Ir2Al8Ge (C2/m), Sn substituting for Al (15-fold site), 4.17% Sn
functional: r²SCAN
a-axis length: 6.943 Å
unit-cell edge length b: 14.45 Å
lattice parameter c: 4.714 Å
average of the 15 shortest interatomic distances from the doping site: 3.093 Å
ΔV_atom/V_atom: 1.631 %

SrMnCr₂O₈ (P3̄)
functional: PBEsol+DMFT
remark: not the ground state
maximum long-time d-shell magnetic moment in the paramagnetic phase: 4.640 μ_B
largest unscreened (instantaneous) d-shell local moment: 4.681 μ_B

Ca₃Sn (0001) surface (P6₃/m), 11.0-Å-thick slab
functional: HSEsol
WF: 3.14 eV

ScGa2AlN4 (Cmmm)
functional: r²SCAN+rVV10
computed largest Eg near the Fermi energy: 0.968 eV
computed ε(lowest unoccupied) − ε(highest occupied): 0.968 eV

Hg (P63/mmc), (10-10) surface, 11.0 Å film
functional: HISS
WF: 4.40 eV
observed: Hg (solid, R-3m): work function 4.43 eV (polycrystal, 173 K)

MgSc₂VO₆ (P1), neutral O vacancy (site 1 of 6), supercell of 30 atoms
functional: optPBE-vdW
total magnetic moment per cell: 5 μ_B
largest single-site spin moment (m_max): 1.656 μ_B

SrAuAg2 (R3m)
functional: HSE
remark: doubtful: it includes the strain energy of another functional's geometry
heat of formation: -0.32 eV per atom

HfSSe (C2/m), 2D sheet, 1 layer thick
functional: r²SCAN
effective mass of electrons: 0.36 m_e

PtNi₃Si₅ (P3m1), neutral Ni vacancy (next to 4 Si), supercell of 36 atoms
functional: r²SCAN+rVV10
density of states within about 0.4 eV of the Fermi energy: 0.263 states/eV per atom

AgAl (001) surface (P2₁/m), 13.3-Å-thick slab
functional: HSE
computed band gap: 0.00 eV

ordered Hf₁.₅Zr₀.₅Co (Pmc2₁)
functional: GGA-PBEsol
heat of formation: -0.31 eV per atom

BaSi₂ (P6/mmm), Si-site Li, on 1 of 24 sublattice sites
functional: GGA-PBEsol
substitution energy E_sub: -0.48 eV